Computed values

[N12] MnK2I3Cl3 [Fmm2]: net moment = 0.33 μB per atom
[DFT-HSE06] hafnium titanium chromium nitride (Hf2TiCrN4) [I-4m2], (100) face, 8.8 Å thin film: net moment = 0.43 μB per atom
[DFT-PBEsol] CrIrGa2 [Fm-3m], (110) surface, 6.4 Å film: net moment = 0.84 μB per atom
[HSE12s] Zr-Sc-Co-Al compound ZrScCo4Al2 [P4/mmm]: net moment = 0.67 μB per atom
[DFT-PBEsol] Sr2FeTaO6, (010) film, about 11 Å thick (remark: not the ground state): net moment = 0.50 μB per atom
[DFT-HSE06] NpOSe [P4/nmm]: net moment = 1.00 μB per atom
[DFT-HSE06] calcium manganese antimonide (CaMnSb2) [P4/nmm], (101) face, 11.9 Å thin film (remark: not the ground state): net moment = 1.11 μB per atom
[DFT-PBEsol] Pd-Ni compound Pd5Ni7 [C2/m]: net moment = 0.54 μB per atom
[r²SCAN+D3(BJ)] hafnium vanadium sulfide (Hf3V2S10) [C2/m]: net moment = 0.13 μB per atom
[HSE12] rubidium samarium selenide (RbSmSe2) [R-3m]: net moment = 1.25 μB per atom
[DFT-PBEsol] W-Co-Ni compound W2Co3Ni3 [R32], (10-10) face, 7.7 Å thin film: net moment = 0.14 μB per atom
[HISS] V6AlSn [Pm-3]: net moment = 0.36 μB per atom
[DFT-PBEsol] Pt6Ni5Al [C2/m], (100) surface, 6.5 Å film: net moment = 0.39 μB per atom
[DFT-PBEsol] lanthanum cobalt copper oxide (La2CoCuO6) [R-3]: net moment = 0.20 μB per atom
[DFT (LDA)] potassium sodium ruthenium oxide (KNaRu2O6) [C2/c], (001) face, 13.7 Å thin film (remark: not the ground state): net moment = 0.10 μB per atom
[HISS] cobalt rhodium telluride (CoRh2Te4), (001)-oriented film, around 12 Å in thickness, indices relative to the ordered structure's axes: net moment = 0.21 μB per atom
[MS-B86bl] Y-Co-In-Ga compound Y4Co4InGa [C2]: net moment = 0.16 μB per atom
[DFT-r2SCAN] Co-Fe compound CoFe [Pm-3m], (110) face, 5.9 Å thin film: net moment = 2.36 μB per atom
[DFT (LDA)] Fe3Al (triiron aluminide) [P6_3/mmc]: net moment = 1.70 μB per atom [measured: Fe3Al (Fm-3m): saturation moment per atom 1.3 μB]
[r²SCAN+rVV10] KCrSeTe [R3m], (11-20) surface, 3.9 Å film: net moment = 0.75 μB per atom
[OFR2] Co-Pd compound CoPd8 [I4/mmm]: net moment = 0.51 μB per atom
[GAM] iron boride (Fe3B4) [Immm], (010) face, 7.4 Å thin film: net moment = 0.70 μB per atom
[DFT-r2SCAN] Mn3Ge2 [R-3m]: net moment = 1.59 μB per atom
[DFT-PBEsol] V2MoFe [Pmma]: net moment = 0.07 μB per atom